Calculated properties

When the reaction RuF5* + Zn* → RuF4* + ZnF* on Ru(0001) is calculated with optB88-vdW//rev-vdW-DF2 (remark: the same calculation in rev-vdW-DF2 missed its lab check; the saddle is only one stage's, and another may be higher; DFT didn't follow the whole path), the activation energy relative to the separately adsorbed reactants is 0.06 eV.